Calculated properties

crystal; space group; system; theory; remark; E_f [eV]
Al4Mo9Nb3; P-4m2; neutral Mo-on-Al antisite defect (Mo_Al) (next to 10 Mo and 2 Nb), 32-atom supercell, elemental reference states; HSE; doubtful: it includes the strain energy of another functional's geometry; 1.5